When an atomically thin sheet of ordered WS$_{1.5}$Te$_{0.5}$ [C2/m] (1 monolayer) is calculated with HSE06+D3(BJ) (remark: doubtful), the electron affinity is 4.12 eV.
When a (110) slab of Tl$_{2}$Pb$_{2}$Se$_{3}$ [C2/m] (thickness t = 12.4 Å) is calculated with DFT (r2SCAN), the electron affinity is 3.48 eV.
We ran HISS on a (11$\bar{2}$0) slab of Na$_{4}$CdAs$_{2}$ [R$\bar{3}$m] (thickness t = 7.7 Å) and found that its electron affinity is 3.09 eV.
We ran DFT (r2SCAN) on a (10$\bar{1}$0) slab of In$_{2}$Ga$_{4}$As$_{3}$Sb$_{3}$ [P31m] (thickness t = 6.4 Å) and found that its electron affinity is 4.35 eV.
We ran HISS on a thin film exposing the (001) face of LiCaAs (≈8 Å thick, Ca → Ba substitution at the outermost Ca sites) and found that its electron affinity is 1.10 eV.
When a (010) slab of MgCu$_{2}$SiSSe$_{3}$ [Cm] (thickness t = 7.9 Å) is calculated with PBEsol+D3, the electron affinity is 3.83 eV.
When a (11$\bar{2}$0) slab of CaCu$_{2}$S$_{2}$ [P$\bar{3}$m1] (thickness t = 11.5 Å) is calculated with DFT-LDA, the electron affinity is 3.26 eV.
We ran HISS on the (001) surface of NaRuBi2O6 [P21/c] (8.0 Å film) (remark: not the ground state; doubtful: this k-mesh is coarse for a metal) and found that its electron affinity is 3.21 eV.
We ran rMS-RPBEl on a (100) slab of Ca$_{2}$MgS$_{3}$ [Immm] (thickness t = 11.6 Å) and found that its electron affinity is 2.18 eV.
When a sheet of Pt3PdSe8 [R-3m] (2 layers) is calculated with TM, the electron affinity is 4.95 eV.
We ran HSE03 on an atomically thin sheet of BiSb$_{3}$Se$_{4}$Te$_{2}$ [Cm] (1 monolayer) (remark: doubtful) and found that its electron affinity is 4.59 eV.
We ran LAK on a (100) slab of Ag$_{2}$SiS$_{3}$ [Cmc2$_{1}$] (thickness t = 11.4 Å) and found that its electron affinity is 3.51 eV.